DFT results

When an ordered monolayer of the phosphonic acid C8H19O3P (R-PO(OH)2 → RPO3H* + ½ H2, R = octyl) on bare TiN(100) surface (4.48 molecules per nm², 2 per cell) is calculated with optB88-vdW on rev-vdW-DF2 geometries (remark: not checked against measurements; noisy by about 0.05 eV), the bare-substrate work function is 3.18 eV.